DFT results

Task: estimate the r2SCAN result for neutral antisite Ru on the Ag sublattice (Ru(Ag)) in Ru₆IrAg (P4/mmm) (32-atom supercell).
Answer: mean outward displacement of first-shell atoms from the defect site -0.052 Å and largest displacement of a host atom 0.058 Å

Q: What does PET-OMAD-S (machine-learned potential) give for Nb₃Si₂ (P4/mbm)?
A: The cell volume per atom is 15.6 Å^3/atom.

Q: What does SevenNet-l3i5 (machine-learned potential) give for neutral antisite Zn on the Au sublattice (Zn(Au)) (4-fold site) in Ba₂Au₃Zn₄Sn (C222) (supercell size: 30 atoms, reference: pure elements)?
A: The formation energy E_f is 0.43 eV.

Task: estimate the r2SCAN result for a neutral Sb-on-As antisite (site 2 of 3) in In5AlAs3Sb3 (P3m1) (36-atom cell, from the pure elements).
Answer: formation energy E_f 0.28 eV

Q: What does PBEsol give for a vanadium substitutional on Mo in beta-hafnium molybdate (1 of 8 replaced)?
A: The total spin magnetic moment of the cell is 1 Bohr magnetons and the largest on-site spin moment is 0.448 Bohr magnetons.

Task: estimate the PET-OMat-S (machine-learned potential) result for the neutral Te vacancy (V(Te)) in La₄SbAs₂Te (P2/m) (supercell size: 32 atoms, reference: pure elements).
Answer: formation energy E_f 3.89 eV

Q: What does PBEsol give for the (001) surface of Ag2CuIn4 (C2/m) (5.4 Å film)?
A: The surface formation energy is 0.72 J/m^2.

Q: What does HSE06 give for Sc4SnC2Se (P-6m2) (remark: doubtful: it includes the strain energy of another functional's geometry)?
A: The formation energy from the elements is -1.10 eV atom⁻¹.

Task: estimate the optB88-vdW result for a (101) thin film of Ca₃W₂N₆ (thickness ≈ 8 Å, indices referred to the ordered cell, As substituted for the outermost N).
Answer: conduction band minimum below the vacuum level 4.41 eV

Task: estimate the r2SCAN+SOC result for the (001) surface of BaPd₄B (Pnma) (6.0 Å thick layer).
Answer: workfunction 2.82 eV

Task: estimate the HISS result for the (100) surface of Sr₂Sc₂Bi₂S (I4/mmm) (12.2 Å thick layer).
Answer: theoretical energy gap 0.00 eV

Q: What does PBEsol give for Fe₂Co₂Ge (R3̄m)?
A: The vt (polycrystal) is 3.177 km/s and the Debye temperature from elastic wave velocities is 473.2 K.